{"compound": "orthorhombic LiNiSi", "space_group": "Pnma", "system": "(201) face, spin polarization neglected", "method": "DFT-r2SCAN", "surface energy [J/m^2]": 1.22}
{"compound": "KIn3Cl6", "space_group": "Pmc21", "system": "(211) surface", "method": "r2SCAN+rVV10", "remark": "perhaps lowered by a distortion", "surface energy [J/m^2]": 0.10}
{"compound": "cubic Sc₃Os₄Sn", "space_group": "Im3̄m", "system": "(310) face", "method": "DFT-r2SCAN", "surface energy [J/m^2]": 2.06}
{"compound": "cubic ZrNb₃", "space_group": "Fm3̄m", "system": "(331) face", "method": "DFT-r2SCAN", "surface energy [J/m^2]": 2.10}
{"compound": "Li5GeP3", "space_group": "Imm2", "system": "(010) surface", "method": "DFT-r2SCAN", "surface energy [J/m^2]": 0.44}
{"compound": "tetragonal Ta₃B₂", "space_group": "P4/mbm", "system": "(201) face", "method": "DFT-r2SCAN", "surface energy [J/m^2]": 3.26}
{"compound": "monoclinic MnFeSi₂", "space_group": "P2₁", "system": "(111) face", "method": "DFT-r2SCAN", "surface energy [J/m^2]": 2.02}
{"compound": "A15 Ta₃Ge", "system": "(110) face", "method": "DFT-r2SCAN", "surface energy [J/m^2]": 2.15}
{"compound": "ZrTa4N6", "space_group": "P6322", "system": "(11-22) surface", "method": "DFT-r2SCAN", "surface energy [J/m^2]": 2.36}
{"compound": "cubic IrAsTe", "space_group": "P2₁3", "system": "(210) face", "method": "r2SCAN+rVV10", "remark": "may be polar", "surface energy [J/m^2]": 1.72}
{"compound": "trigonal (SF₃)(BF₄)", "space_group": "P3₁", "system": "(011̄3) face", "method": "r2SCAN+rVV10", "surface energy [J/m^2]": 0.17}
{"compound": "hexagonal KNbS₂", "space_group": "P6₃/mmc", "system": "(0001) face", "method": "DFT-r2SCAN", "remark": "may be polar", "surface energy [J/m^2]": 1.19}